With DFT-HSE06, we obtain for a monoclinic cesium strontium tin selenide Cs₂SrSn₂Se₄(010) slab in C2/m, No. 12 (6.3 Å thick) (remark: doubtful: the cells may differ in a second way, such as a distortion that only some of them made, so their differences needn't come from the stated change) a theoretical lowest direct band-gap energy E_dir of 2.349 eV. With DFT-PBEsol, we obtain for a cubic potassium mercury thallium telluride KHgTlTe(110) slab in F4̄3m, No. 216 (8.5 Å thick) (remark: doubtful: the cells may differ in a second way, such as a distortion that only some of them made, so their differences needn't come from the stated change) a theoretical lowest direct band-gap energy E_dir of 0.912 eV.